With DFT (LDA), we obtain for a film with its surfaces parallel to the (010) planes of iridium manganese telluride (Ir2MnTe6) (roughly 8 angstroms thick, using the ordered phase's crystallographic axes) a density of states within about 0.2 eV of the Fermi energy of 0.591 states/eV per atom, a spin polarization near EF of -3.37 % and a largest local magnetic moment (spin contribution) of 3.172 μB.
With DFT (LDA), we obtain for the (1 0 0) face of nickel sulfide (NiS2) in Pnnm (13.6 Å slab) a density of states within about 0.2 eV of the Fermi energy of 0.749 states/eV per atom.
With vdW-DF, we obtain for the (010) surface of Ru5Pt2 in Immm (9.5 Å film) a density of states within about 0.2 eV of the Fermi energy of 1.309 states/eV per atom.
With DFT-r2SCAN, we obtain for the (0 1 0) face of yttrium carbide (YC) in C2/m (5.2 Å slab) a density of states within about 0.2 eV of the Fermi energy of 0.708 states/eV per atom.
Calculations on MgZr3Pt2PdIn2 in Amm2 with DFT-r2SCAN yield a density of states within about 0.2 eV of the Fermi energy of 0.405 states/eV per atom.
With DFT-r2SCAN, we obtain for VPdAu in I4mm a density of states within about 0.2 eV of the Fermi energy of 0.988 states/eV per atom and an average Fermi velocity of 3.329 10⁵ m/s.
With DFT (LDA), we obtain for a film with its surfaces parallel to the (100) planes of CaNiCN (~9 Å thick, indexed on the ordered crystal's axes, outermost Ca replaced by Pb) (remark: doubtful) a density of states within about 0.2 eV of the Fermi energy of 0.302 states/eV per atom.
Calculations on the (1 0 1) face of Zr4RuRh intermetallic in P4/mmm (15.6 Å slab) with DFT-r2SCAN yield a density of states within about 0.2 eV of the Fermi energy of 0.821 states/eV per atom.
With r²SCAN+D3(BJ), we obtain for the (1 0 0) face of calcium palladium silver silicide (CaPdAgSi2) in I-4m2 (8.4 Å slab) (remark: doubtful) a density of states within about 0.2 eV of the Fermi energy of 0.467 states/eV per atom.
With r²SCAN+SOC, we obtain for CaPdCuGa2 intermetallic in I-4m2 a density of states within about 0.2 eV of the Fermi energy of 0.425 states/eV per atom.
Calculations on the (0 0 1) face of SrMgAu intermetallic in Pnma (13.4 Å slab) with DFT-r2SCAN (remark: doubtful) yield a density of states within about 0.2 eV of the Fermi energy of 0.608 states/eV per atom.
Calculations on the (1 1 1) face of nickel indium carbide (Ni6In2C) in Fm-3m (8.6 Å slab) with DFT-HSE06 yield a density of states within about 0.2 eV of the Fermi energy of 0.386 states/eV per atom.
With DFT-PBEsol, we obtain for the (111) surface of Zr3Sn in Pm-3m (15.3 Å film) a density of states within about 0.2 eV of the Fermi energy of 1.211 states/eV per atom.
Calculations on the (0 0 1) face of BaIrIn2 intermetallic in Cmcm (12.1 Å slab) with DFT-r2SCAN yield a density of states within about 0.2 eV of the Fermi energy of 0.528 states/eV per atom.
With DFT-PBEsol, we obtain for the (001) surface of Ru5PdGa6 in Immm (19.1 Å film) a density of states within about 0.2 eV of the Fermi energy of 0.787 states/eV per atom.
With r²SCAN+rVV10, we obtain for the (11-20) face of CaMg6Y2 intermetallic in P6/mmm (13.5 Å slab) a density of states within about 0.2 eV of the Fermi energy of 1.023 states/eV per atom.
Calculations on the (1 1 0) face of CaAg2In intermetallic in Fm-3m (4.9 Å slab) with HSEsol yield a density of states within about 0.2 eV of the Fermi energy of 0.393 states/eV per atom.
With DFT-r2SCAN, we obtain for the (0 0 1) face of Fe3Co2Ni7 intermetallic in C2 (6.0 Å slab) a density of states within about 0.2 eV of the Fermi energy of 0.843 states/eV per atom and a largest local magnetic moment (spin contribution) of 3.146 μB.
Calculations on the (0 1 0) Ba6PN2 surface in C2/m (8.2 Å slab) with r²SCAN+D3(BJ) yield a density of states within about 0.2 eV of the Fermi energy of 0.367 states/eV per atom.
Calculations on a film with its surfaces parallel to the (110) planes of HfCu2In intermetallic (thickness of about 9 Å, with substitution of the outermost Cu by Au) with DFT-PBEsol yield a density of states within about 0.2 eV of the Fermi energy of 0.594 states/eV per atom.
Calculations on the (010) surface of ScZr5Rh6 in Cmmm (6.9 Å film) with DFT-HSE06 yield a density of states within about 0.2 eV of the Fermi energy of 0.473 states/eV per atom.
Calculations on the (1 0 1) face of Ba8Mg intermetallic in I4/mmm (9.0 Å slab) with BEEF-vdW yield a density of states within about 0.2 eV of the Fermi energy of 1.823 states/eV per atom.
With mTASK, we obtain for the (100) surface of ScNi2P2 in I4/mmm (5.6 Å film) a density of states within about 0.2 eV of the Fermi energy of 0.571 states/eV per atom.
Calculations on the (1 0 1) face of iridium germanide (Ir3Ge) in I4/mcm (8.8 Å slab) with DFT-HSE06 yield a density of states within about 0.2 eV of the Fermi energy of 0.445 states/eV per atom.